crystal	symmetry	theory	mean atomic volume [Å³/atom]
Cs$_{2}$Ba$_{8}$Te$_{9}$	R$\bar{3}$m	r2SCAN+rVV10	45
Tl2NiF4	I4/mmm	r2SCAN+rVV10	16